DFT results

RPBE predicts that P trapped at a vacancy in Ni [Fm-3m] (ferromagnetic, P next to 12 Ni) has a QTAIM atomic charge q(P) of -0.35 e, a V_Bader(P) of 13.5 Å³, a local magnetic moment on P of 0.01 Bohr magnetons and a change in total magnetic moment relative to the perfect crystal of -3.1 Bohr magnetons.